Q: What does DFT (r2SCAN) give for Cs2SnI6 (space group Fm-3m, cubic)?
A: The lowest optical phonon at the zone centre (negative if imaginary) is 11.86 cm⁻¹.

Q: What does DFT (LDA) give for GeSi5 (space group Imm2, orthorhombic) (under an applied pressure of 8 GPa)?
A: The lowest optical phonon at the zone centre (negative if imaginary) is 105.7 cm⁻¹.

Task: estimate the PBE+D3 result for MgHgI4 (space group P-4m2, tetragonal).
Answer: lowest optical phonon at the zone centre (negative if imaginary) 16.52 cm⁻¹

Q: What does DFT (PBEsol) give for AlB2-type ThAl2 (+2.4% [0001] uniaxial strain)?
A: The lowest optical phonon at the zone centre (negative if imaginary) is 137.2 cm⁻¹.

Experimentally, unstrained BaO (Fm-3m) has an electronic permittivity of 4 (square of refractive index). Experimentally, unstrained BaO (rock-salt, Fm-3m) has a refractive index of 1.98 (at 589 nm).
Q: What does DFT (r2SCAN) give for B8 BaO (biaxially strained by +0.5% in the (0001) plane)?
A: The lowest optical phonon at the zone centre (negative if imaginary) is 77.99 cm⁻¹, the mean electronic relative permittivity is 4.167, the long-wavelength refractive index (mean over directions) is 2.041 and the birefringence (extraordinary less ordinary index) is 0.042.

Task: estimate the optB88-vdW result for InGaS2 (space group P-6m2) (+1.5% biaxial strain in the (0001) plane).
Answer: lowest optical phonon at the zone centre (negative if imaginary) 30.90 cm⁻¹

Task: estimate the DFT (PBE) result for RhAuPb4 (space group I422, tetragonal).
Answer: lowest optical phonon at the zone centre (negative if imaginary) 39.05 cm⁻¹

Task: estimate the DFT (PBEsol) result for epsilon-TiH2 (biaxially strained by +1.6% in the (001) plane).
Answer: lowest optical phonon at the zone centre (negative if imaginary) 1117 cm⁻¹